Computed values

[DFT (r2SCAN)] Li2S4ThTl2 (space group C2/m), neutral Th vacancy (V_Th), 36-atom cell, from the pure elements: formation energy = 8.83 eV